DFT results

SevenNet-l3i5 (machine-learned potential) gives MoSi2-type Hf2Cu (001) (No. 139) (5.6 Å thick) a specific surface energy of 1.8 J/m^2.

LAK predicts that MoP (No. 194) has a density of states N(E) averaged over approximately EF ± 0.4 eV of 0.380 states/eV per atom.

PBE+D3(BJ) gives a two-dimensional (2D) nanosheet of In3GaSe3S (No. 6) (layer number N = 1) a mean NN distance of 2.540 Å, a z_max − z_min of the atomic positions of 5.285 Å, an a-axis length of 3.921 Å and a unit-cell edge length b of 6.787 Å.

PBE predicts that Al (Fm-3m) has an a-axis length of 4.039 Å. Measurements on Al (Fm-3m) find a = 4.04 Å.